crystal & space group & case & theory & ²⁷Al C$_Q$ [MHz] & asymmetry parameter of the electric-field-gradient (EFG) tensor & ∫(ρ↑ − ρ↓) dV over the atom's Voronoi cell [electrons] & l = 1 component of the spin population in the atom's PAW sphere [electrons] \\
\hline
α-Al2O3 & R-3c & interstitial Fe, charge +1, spin 3/2, about Ci symmetry, nucleus: Al with 6 O at 1.83 to 2.03 Å, 2.82 Å from the atom with the most spin, mean of 2 alike & hybrid DFT (HSE06) & 1.93 & 0.88 & -0.001 & -0.001 \\